Crystal	System	Theory	Remark	¹¹⁵In quadrupolar coupling constant C_Q [MHz]
amorphous phase of InGaZnO₄ (270 K/ps quench)	In atom (bonded to 6 O at 2.10 to 2.52 Å), defect-free, quenched sample 5	HSE06 on r²SCAN geometries	such values missed their lab check, which had only other elements; a learned potential made the glass	221